Task: estimate the DFT-HSE06 result for Ca on Hf's site next to N on O's site in monoclinic HfO2 in P21/c (charge 0, spin 1/2, on the O site with 3 Hf at a mean 2.08 Å, about C1 symmetry, nucleus: O with 3 Hf at 2.05 to 2.12 Å, 2.53 Å from the atom with the most spin).
Answer: principal ¹⁷O hyperfine value (smallest in size) -2.06 MHz, principal ¹⁷O hyperfine value (middle in size) -2.32 MHz, principal ¹⁷O hyperfine value (largest in size) -17.8 MHz and core-polarization part of the isotropic ¹⁷O hyperfine coupling 3.99 MHz

Task: estimate the DFT-HSE06 result for a complex of a Ta dopant on a Hf site and an Y dopant on a Zr site (Ta_Hf–Y_Zr) in HfZrO4 (hafnium zirconium oxide) in Pc (polar orthorhombic phase, Hf and Zr in alternate (001) planes, charge +1, spin 1/2, about C1 symmetry, nucleus: O with 2 Hf at 2.09 to 2.13 Å, 1 Zr at 2.20 Å and 1 Y at 3.02 Å, 2.7 Å from the atom with the most spin) (remark: a lower, rearranged state exists).
Answer: principal ¹⁷O hyperfine value (smallest in size) 0.27 MHz, principal ¹⁷O hyperfine value (middle in size) 0.51 MHz, principal ¹⁷O hyperfine value (largest in size) -25.2 MHz and core-polarization part of the isotropic ¹⁷O hyperfine coupling 7.16 MHz

Task: estimate the DFT-HSE06 result for a complex of the H interstitial and the H interstitial (H_i–H_i) in θ-Al2O3 (charge -1, spin 1/2, about C1 symmetry, nucleus: O with 4 Al at 1.83 to 2.01 Å, 2.24 Å from the atom with the most spin) (remark: this charge is never the stable one).
Answer: principal ¹⁷O hyperfine value (smallest in size) -20.9 MHz, principal ¹⁷O hyperfine value (middle in size) -21.0 MHz, principal ¹⁷O hyperfine value (largest in size) -36.8 MHz and core-polarization part of the isotropic ¹⁷O hyperfine coupling 3.64 MHz